Computed values

[PBEsol on HSE06 geometries] wurtzite GaN in P63mc, Mn on Ga's site next to Zn on Ga's site, charge 0, spin 3/2, about Cs symmetry, nucleus: Ga with 4 N at 1.93 to 2.00 Å, 3.18 Å from the atom with the most spin (remark: the isotropic part lacks core polarization): ⁶⁹Ga isotropic hyperfine coupling = 18.6 MHz, ⁶⁹Ga anisotropic hyperfine parameter b (A∥ = a + 2b) = 1.00 MHz
[r²SCAN on HSE06 geometries] β-Ga2O3, (Sn_Ga + Zn_Ga) complex, charge +1, spin 1/2, on the Ga site with 4 O at a mean 1.84 Å and the Ga site with 6 O at a mean 2.00 Å, about Cs symmetry, nucleus: Ga with 6 O at 1.92 to 2.08 Å, 2.05 Å from the atom with the most spin, mean of 2 alike (remark: the isotropic part lacks core polarization; in a test radical the isotropic part was over 25% off the all-electron value): ⁶⁹Ga isotropic hyperfine coupling = -49.9 MHz, ⁶⁹Ga anisotropic hyperfine parameter b (A∥ = a + 2b) = -0.91 MHz
[r²SCAN on HSE06 geometries] gallium arsenide (GaAs), Fe_i, charge +2, spin 2, about C3v symmetry, nucleus: Ga with 4 As at 2.44 to 2.51 Å, 5.12 Å from the atom with the most spin (remark: the isotropic part lacks core polarization; in a test radical the isotropic part was over 25% off the all-electron value): ⁶⁹Ga isotropic hyperfine coupling = -16.4 MHz, ⁶⁹Ga anisotropic hyperfine parameter b (A∥ = a + 2b) = -0.35 MHz